- Ca2HfZrO6 in C2/m, No. 12: r2SCAN+D3(BJ) electron effective mass m* 0.76 m_0
- BaSr2AlO in P4/mmm, No. 123, in the unit cell of BaSr2InO: DFT-PBEsol density of states N(E) averaged over approximately E_F ± 0.2 eV 0.837 states/eV per atom, ħω_p (directional average) 2.771 eV, free-carrier plasma energy in the ab plane 2.889 eV, Drude ħω_p (c-axis component) 2.519 eV, orientationally averaged ρλ figure of merit 21.43 10⁻¹⁶ Ω m², in-plane ρλ product 19.41 10⁻¹⁶ Ω m²
- Ba2ZrSnO6 in Fm-3m, No. 225: LAK enthalpy of formation -3.14 eV per atom
- WPd4 in I4/m: DFT-PBEsol in-plane ρλ product 11.92 10⁻¹⁶ Ω m², ρλ along the c-axis 10.55 10⁻¹⁶ Ω m², Voigt-Reuss-Hill Poisson ratio ν_VRH 0.327, aggregate compressional wave velocity V_P 5.179 km s⁻¹, S-wave velocity of the polycrystalline material 2.629 km s⁻¹, elastic Debye temperature θ_D 359.5 K
- Ba2CdWO6 in I4/m, No. 87, at 2 GPa: DFT-PBEsol average volume per atom 14.1 Å³/atom
- SrCa4O5 in C2/m, No. 12: MACE-MPA-0 (machine-learned potential) bulk modulus 103 GPa
- YSF (yttrium fluorosulfide) in P63mc, No. 186: PBEsol+D3(BJ) enthalpy of formation -3.04 eV per atom
- PtAg2Zn3 in P4/mmm, No. 123: PET-MAD-S 1.6 (machine-learned potential) c44 51.71 GPa, Voigt-Reuss-Hill Poisson ratio ν_VRH 0.343, aggregate compressional wave velocity V_P 3.674 km s⁻¹, S-wave velocity of the polycrystalline material 1.798 km s⁻¹, elastic Debye temperature θ_D 242.9 K
- ErCu4Zn in F-43m, No. 216: DFT (r2SCAN) (remark: doubtful: the run may have ended in a false, metastable or unconverged electronic or spin state) net magnetic moment μ 0.46 μB per atom
- KLi2Bi in Pmmn, No. 59: DFT-PBEsol S-wave velocity of the polycrystalline material 1.668 km s⁻¹, elastic Debye temperature θ_D 180.5 K
- K2CdSnCl6 in R-3, No. 148: DFT-PBEsol bulk modulus 28 GPa
- NbRh2Al3 in P4/mmm, No. 123: PET-MAD-S 1.6 (machine-learned potential) lowest optical phonon frequency at Γ (imaginary shown as negative) 111.0 cm^-1